Computed values

Formula & Space group & System & Functional & Remark & Lowest principal value of the elastic dipole (positive if it expands the crystal) (charge 0) [eV] & Middle principal value of the elastic dipole (positive if it expands the crystal) (charge 0) [eV] & Highest principal value of the elastic dipole (positive if it expands the crystal) (charge 0) [eV] \\
\hline
BN (boron nitride) & F$\bar{4}$3m & interstitial silver atom (Ag$_{i}$), lowest-energy state along the hop path & r²SCAN & not checked against measurements & 43.5 & 57.7 & 79.2 \\
monoclinic hafnium(IV) oxide & - & complex formed by yttrium on the hafnium site and fluorine on the oxygen site (Y$_{Hf}$–F$_{O}$), lowest-energy configuration for each charge state & DD-r2SCAN & not checked against measurements & 5.6 & 8.9 & 12.8 \\